First-principles data

When K2O3Pb2 [I213] is calculated with G0W0 from r2SCAN (with r2SCAN's spin-orbit coupling added), the calculated energy of the minimum direct gap above E_g in G₀W₀ with SO coupling is 0.02 eV.
We ran G0W0 from r2SCAN (with r2SCAN's spin-orbit coupling added) on barium trisulfide [P-421m] and found that its calculated energy of the minimum direct gap above E_g in G₀W₀ with SO coupling is 0.00 eV.